DFT (PBEsol) gives a (0001) film of Au3Sb2 (about 8 Å thick, with Pt for the outermost Au) a density of states within about 0.2 eV of the Fermi energy of 0.536 states/eV per atom.
HSE06 hybrid DFT predicts that a (110)-cut slab of La₂AgCu (about 8 Å thick, with Au for the outermost Ag) (remark: doubtful) has a density of states within about 0.2 eV of the Fermi energy of 0.773 states/eV per atom.
optB88-vdW gives a (110)-cut slab of Ru₄RhAl₅ (about 9 Å thick ({310} on the underlying cubic axes)) a density of states within about 0.2 eV of the Fermi energy of 0.843 states/eV per atom.
DFT-LDA predicts that a MgHfSb(001) slab [P4/nmm] (14.7 Å film) has a density of states within about 0.2 eV of the Fermi energy of 0.308 states/eV per atom.
rev-vdW-DF2 predicts that an InAuCuBi(112̄0) slab [P3m1] (4.3 Å film) (remark: doubtful) has a density of states within about 0.2 eV of the Fermi energy of 0.570 states/eV per atom.
r2SCAN meta-GGA predicts that a HfNbWC₃(112̄0) slab [P3m1] (9.5 Å film) has a density of states within about 0.2 eV of the Fermi energy of 0.335 states/eV per atom.
r2SCAN meta-GGA gives Sc₂Rh₄Pt₂B [I4/mmm] a density of states within about 0.2 eV of the Fermi energy of 0.705 states/eV per atom.
HSE06 hybrid DFT gives a RuNiCuAl₂(100) slab [I4mm] (5.9 Å film) a density of states within about 0.2 eV of the Fermi energy of 0.349 states/eV per atom.
HSE06+D3(BJ) gives a sheet of Cu2Sb2S5 [C2/m] (1 layer) a density of states within about 0.2 eV of the Fermi energy of 0.416 states/eV per atom.
DFT (PBEsol) gives the (10-10) surface of Pd4Cu3Ga2 [P-3m1] (3.6 Å film) (remark: doubtful) a density of states within about 0.2 eV of the Fermi energy of 0.282 states/eV per atom.
DFT (PBEsol) predicts that NbWMo₂ [Immm] has a density of states within about 0.2 eV of the Fermi energy of 0.451 states/eV per atom, a ⟨vF⟩ of 7.656 10⁵ m/s, a Hill-averaged shear modulus GH of 117.3 GPa, a Hill-averaged Young's modulus of 306.7 GPa, a polycrystalline Poisson's ratio ν (Hill average) of 0.307 and a polycrystalline longitudinal sound velocity of 5.868 km s⁻¹.
DFT (PBEsol) gives the (001) surface of Ti6CN2 [P42/mnm] (13.7 Å film) a density of states within about 0.2 eV of the Fermi energy of 0.756 states/eV per atom.
DFT-LDA gives TaMn₂Ge [Fm3̄m] a density of states within about 0.2 eV of the Fermi energy of 0.933 states/eV per atom, a ⟨vF⟩ of 1.877 10⁵ m/s, a spin polarisation in the vicinity of the Fermi level of -64.07 % and a max. atomic spin moment ms of 0.560 μB.
r2SCAN meta-GGA predicts that a Ni₂GaP(010) slab [P2₁/c] (8.4 Å film) has a density of states within about 0.2 eV of the Fermi energy of 0.551 states/eV per atom.
HSE12s gives ScPd₆Sn₂ [P6̄2m] a density of states within about 0.2 eV of the Fermi energy of 0.191 states/eV per atom.
TM predicts that a ZrTe₂(110) slab [C2/m] (10.7 Å film) (remark: doubtful) has a density of states within about 0.2 eV of the Fermi energy of 0.385 states/eV per atom.
HSE12s gives a Rh₂ZnSn₄(101̄1) slab [R3̄m] (7.4 Å film) a density of states within about 0.2 eV of the Fermi energy of 0.416 states/eV per atom.
HISS predicts that an YPd₂Zn₄(100) slab [P4₂/mnm] (11.0 Å film) has a density of states within about 0.2 eV of the Fermi energy of 0.367 states/eV per atom.
r²SCAN+SOC gives a PdAgSn₄(101) slab [P4/mmm] (11.4 Å film) (remark: doubtful) a density of states within about 0.2 eV of the Fermi energy of 0.435 states/eV per atom.
DFT (PBEsol) predicts that Y3Ag3Si2Ge [P-62m] has a density of states within about 0.2 eV of the Fermi energy of 0.166 states/eV per atom.
r2SCAN meta-GGA predicts that Hf₃RhCo₂Al₃ [P6̄2m] has a density of states within about 0.2 eV of the Fermi energy of 0.602 states/eV per atom.
rVV10 predicts that a MgZrPd₂(110) slab [Fm3̄m] (9.2 Å film) (remark: doubtful) has a density of states within about 0.2 eV of the Fermi energy of 0.714 states/eV per atom.
r²SCAN+SOC gives WTiSiGe₃ [C2] a density of states within about 0.2 eV of the Fermi energy of 0.337 states/eV per atom.
N12 gives a Pd₃AuSn₂Sb₆(0001) slab [R3̄] (7.5 Å film) a density of states within about 0.2 eV of the Fermi energy of 0.538 states/eV per atom.